Task: estimate the HSE06 result for the complex formed by a bismuth substitutional and carbon in an interstitial position in c-silicon (remark: the host may rearrange around Bi_Si–C_i(-1)).
Answer: total magnetic moment in charge state -1 0 Bohr magnetons

Q: What does r2SCAN give for the (110) surface of In2Ge2O7 [Fd-3m] (ending in half a plane of O over half a plane of InGe, half a plane of O and InGeO3)?
A: The outward relaxation of surface O atoms relative to the slab center is -0.08 Å.

Q: What does r2SCAN+rVV10 give for Ir2S2BrCl [Pmm2]?
A: The mean atomic volume is 21 Å^3/atom.

Q: What does HSE06 give for aluminum on the nitrogen site in Al2C3N6 [R-3c] (remark: further charges may be stable)?
A: The (4+/2+) charge transition level above the VBM is 2.12 eV, the (4+/2+) charge transition level below the CBM is 2.05 eV, the (2+/0) charge transition level above the VBM is 2.86 eV, the (2+/0) charge transition level below the CBM is 1.31 eV, the (0/2-) charge transition level above the VBM is 3.16 eV and the (0/2-) charge transition level below the CBM is 1.02 eV.